DFT results

Compound; Symmetry; System; lab value; Method; ΔEf [eV/atom]
BaCuSF; P4/nmm; -; -; PBE0; -2.26
L21 AlZrNi2; -; -; -; r2SCAN+D3; -0.62
orthorhombic cesium triborate; P212121; -; -; HSE06+D3; -2.56
paraguanajuatite (bismuth(III) selenide); -; structure relaxed with r2SCAN+rVV10; formation enthalpy -145.5 kJ/mol, or -0.3016 eV/atom (298.15 K); RPA; -0.41